1. Sn₄Si₄C₅Ge₃ in Pm, (100) plane strained biaxially by -0.75%: PBEsol density of states within about 0.4 eV of the Fermi energy 0.157 states/eV per atom, E(ε) − E(0) 1.365 meV atom⁻¹, direction-averaged in-plane stress σip (positive for tension) -1.779 GPa